{"compound": "Ag₂Zn₂GeSiTe₆", "space_group": "P2₁, No. 4", "method": "an optimally tuned hybrid (PBE-based, with a spin-orbit correction)", "theoretical difference between the minimum direct gap and the fundamental gap with the optimally tuned hybrid functional [eV]": 0.04}
{"compound": "VTcN4H4", "space_group": "Pbcm", "method": "an optimally tuned hybrid (PBE-based, with a spin-orbit correction)", "theoretical difference between the minimum direct gap and the fundamental gap with the optimally tuned hybrid functional [eV]": 0.17}